{"formula": "ZrTi4Se10", "sg": "P-3m1", "case": "pressurized to 4 GPa", "xc": "r²SCAN+D3(BJ)", "volume [Å³/atom]": 20.6}
{"formula": "ZrNi7", "sg": "P-6m2", "xc": "GAM", "volume [Å³/atom]": 12.2}